Simulation summary

- Heusler GaNi₂Ta, geometry optimized at the r²SCAN level: DFT (PBEsol) (remark: the lattice has imaginary phonons at 295 K in one or more functionals) specific Sharvin conductance, (001) plane 0.585 ×10¹⁵ S/m², specific Sharvin conductance, (110) plane 0.608 ×10¹⁵ S/m², specific Sharvin conductance, (111) plane 0.634 ×10¹⁵ S/m²
- amorphous In-Ga-O with In:Ga = 3:1, O atom (bonded to 4 In; 3.93 Å from the defect) at interstitial H (charge -1; as a hydroxyl; nearest metals In at 2.6 Å, In at 2.7 Å, In at 2.8 Å, In at 2.9 Å and In at 3.1 Å): r2SCAN meta-GGA (remark: not checked against measurements; a learned potential made the glass; it may ionize in a larger cell; metals trap two of the electrons, and in HSE06 such forms are almost never as stable as charge +1; without the cell's charged background, about 0.2 eV higher per unit of positive charge; with the core hole its sign may differ) initial-state contribution to the O 1s binding energy shift from the average over O atoms in the defect-free film 0.01 eV, initial-state ΔBE(O 1s) vs. the same atom without the defect 0.02 eV
- clean Mo(110), C atom (bonded to H, N and C, and to Mo of the surface; one of 2 alike) of intact adsorbed pyrrole, θ = 0.89 nm⁻²: r2SCAN on r2SCAN+rVV10 geometries Bader atomic charge q(C) in the electronic ground state 0.03 e, C Bader charge (core-hole state, incl. hole charge) -0.83 e, change in adsorbate Bader electron population from the ground state to the core-hole state (overestimates electron transfer) 0.80
- InP (indium phosphide), As-for-P substitution, charge state q = 0: r2SCAN + T-matrix and Boltzmann transport (remark: this method missed its lab check) lattice contribution to the thermal conductivity at room temperature with 1 × 10¹⁷ defects per cm³ 64.2 W m⁻¹ K⁻¹, 300 K lattice thermal conductivity at a defect density of 1E18 cm-3 63.6 W m⁻¹ K⁻¹, lattice heat conductivity for 1 × 10¹⁹ defects per cubic centimeter at room temperature 59.4 W m⁻¹ K⁻¹, lattice contribution to the thermal conductivity at room temperature with 1 × 10²⁰ defects per cm³ 42.2 W m⁻¹ K⁻¹, κL at room temperature with 1 × 10²¹ defects/cm³ 22.0 W m⁻¹ K⁻¹
- dichloro(tetramethylethylenediamine)cobalt adsorbed on hydroxylated α-Al2O3(0001), with 15.3 bridging OH per nm², non-dissociative adsorption, θ = 0.73 nm⁻²: r2SCAN+rVV10 shortest O-H···Cl hydrogen bond length, from surface H to acceptor Cl 2.40 angstrom, maximum adsorption-induced Co–Cl bond length change 0.028 angstrom, maximum adsorption-induced Co–N bond length change -0.015 angstrom
- amorphous In-Ga-O with In:Ga = 1:2, O atom (bonded to 3 Ga at 1.88 to 1.94 Å), pristine, quenched model 1: r2SCAN with semicore states (remark: such values missed their lab check; a learned potential made the glass) ¹⁷O QCC (C_Q) 6.47 MHz
- Si(001)-(2×1), otherwise clean, 1 subsurface Sn atom under the site, reaction H* + H* → H2(g) (recombinative desorption) at neighbouring atoms of two dimers in one row (Si-H and Si-H), periodic surface cell, 2.36 nm²: transition-state theory on RPBE//r2SCAN+rVV10 (remark: r2SCAN+rVV10 missed its lab check on barriers) log10 of the rate constant in s⁻¹ at 400 °C 1.7, log10 of the rate constant in s⁻¹ at 600 °C 4.4, log10 of the rate constant in s⁻¹ at 800 °C 6.1, log10 of the rate constant in s⁻¹ at 1000 °C 7.3
- fluorinated monoclinic HfO2(-111), with 18.3 F per nm², surface F atom (bonded to Hf; 0.5 Å below the adsorbate-free surface's top heavy atom) beside intact adsorbed MeOH, coverage 0.76 per nm²: r2SCAN ΔSCF on r2SCAN+rVV10 geometries (remark: its lab check passed, but had no case like this; the surface is metastable, as it has a lower form; a bond of the surface opens) fluorine 1s ionisation energy referred to the adsorbate-free surface's vacuum level after calibration against a single measured line 691.16 eV